{"formula": "BiIZn", "sg": "Cmcm, no. 63", "xc": "HSE06+D3(BJ)", "formation energy [eV per atom]": -0.4}
{"formula": "Ni3Sb", "sg": "P63/mmc", "xc": "LDA", "formation energy [eV per atom]": -0.2, "measured": "Ni3Sb (δ, Pmmn): formation enthalpy -75.3 kJ/mol"}
{"formula": "AlAs3GaIn", "sg": "P3m1, no. 156", "xc": "LDA", "remark": "doubtful: it includes the strain energy of another functional's geometry", "formation energy [eV per atom]": -0.3}
{"formula": "NTi3", "sg": "R-3c, no. 167", "xc": "SevenNet-0 (machine-learned potential)", "formation energy [eV per atom]": -1.0}
{"formula": "Sn3Bi2Se6", "sg": "P-31m", "xc": "r2SCAN+rVV10", "formation energy [eV per atom]": -0.4}
{"formula": "Co2FeNNi", "sg": "P4/mmm, no. 123", "xc": "TM", "formation energy [eV per atom]": 0.0}
{"formula": "IrRhSe6Sr", "sg": "P312, no. 149", "xc": "MACE-MPA-0 (machine-learned potential)", "formation energy [eV per atom]": -0.6}
{"formula": "LiMgSeI", "sg": "R3m", "xc": "PBEsol+D3", "formation energy [eV per atom]": -1.3}
{"formula": "ReS8TiV2", "sg": "Pmm2, no. 25", "xc": "LAK", "remark": "doubtful: it includes the strain energy of another functional's geometry", "formation energy [eV per atom]": -1.0}
{"formula": "ordered Ga0.6Al0.4As0.8Sb0.2", "sg": "R3m, no. 160", "xc": "TM", "remark": "doubtful: the cell isn't fully relaxed", "formation energy [eV per atom]": -0.3}
{"formula": "CoLaNiSe6Y", "sg": "R3, no. 146", "xc": "PET-OMat-S (machine-learned potential)", "formation energy [eV per atom]": -1.0}
{"formula": "InAl2As2P", "sg": "Pm", "xc": "r2SCAN", "formation energy [eV per atom]": -0.6}
{"formula": "Mo3S2SeTe3", "sg": "Cm", "xc": "PBEsol", "remark": "doubtful: it includes the strain energy of another functional's geometry", "formation energy [eV per atom]": -0.6}
{"formula": "FeLiO3", "sg": "R-3, no. 148", "xc": "HSE06", "formation energy [eV per atom]": -1.3}
{"formula": "Ag2Sb", "sg": "Fm-3m, no. 225", "xc": "HSE06", "formation energy [eV per atom]": 0.1}
{"formula": "ordered Mg0.25Zn0.5Cd0.25S0.5Se0.5", "sg": "Pm, no. 6", "xc": "MS-B86bl", "formation energy [eV per atom]": -0.8}
{"formula": "HfPt3S8", "sg": "P-3m1", "xc": "HSE06", "remark": "doubtful: it includes the strain energy of another functional's geometry", "formation energy [eV per atom]": -0.8}
{"formula": "As4La2Ni3Pd", "sg": "C222, no. 21", "xc": "r2SCAN", "formation energy [eV per atom]": -0.9}
{"formula": "AsCdNTh", "sg": "R-3m, no. 166", "xc": "r2SCAN", "formation energy [eV per atom]": -1.2}
{"formula": "ordered YSc0.5Al0.5N2", "sg": "Pmmm, no. 47", "xc": "r2SCAN", "formation energy [eV per atom]": -1.6}
{"formula": "LiN3", "sg": "R-3m, no. 166", "xc": "BLYP+D3(BJ)", "formation energy [eV per atom]": -0.4, "measured": "LiN3 (C2/m): formation enthalpy 2.6 kcal/mol (298 K)"}
{"formula": "CaCs2F2H2", "sg": "I4/mmm, no. 139", "xc": "BEEF-vdW", "formation energy [eV per atom]": -1.9}
{"formula": "Mo6NbV", "sg": "Amm2, no. 38", "xc": "HSE06", "remark": "doubtful: it includes the strain energy of another functional's geometry", "formation energy [eV per atom]": -0.1}
{"formula": "MgSnZr4", "sg": "I422, no. 97", "xc": "PBEsol", "formation energy [eV per atom]": -0.2}
{"formula": "CrF6Ni", "sg": "R-3, no. 148", "xc": "LDA", "remark": "doubtful: it includes the strain energy of another functional's geometry", "formation energy [eV per atom]": -2.3}
{"formula": "Lu3Ni2Rh", "sg": "P4/mmm, no. 123", "xc": "HSE06", "formation energy [eV per atom]": -0.7}
{"formula": "BiGa4P3", "sg": "R3m, no. 160", "xc": "PBEsol", "formation energy [eV per atom]": -0.2}
{"formula": "GeLaSeY", "sg": "R3m, no. 160", "xc": "HSE06", "remark": "doubtful: it includes the strain energy of another functional's geometry", "formation energy [eV per atom]": -1.6}
{"formula": "ordered In0.75Al0.25As0.75Sb0.25", "sg": "Pm, no. 6", "xc": "PBEsol", "formation energy [eV per atom]": -0.2}
{"formula": "Ag2BGaSSe3", "sg": "P1, no. 1", "xc": "r2SCAN", "formation energy [eV per atom]": -0.4}
{"formula": "Li2PdF3Cl", "sg": "Amm2", "xc": "r2SCAN", "formation energy [eV per atom]": -2.1}
{"formula": "Au3Ba", "sg": "R-3m, no. 166", "xc": "PBEsol", "formation energy [eV per atom]": -0.5}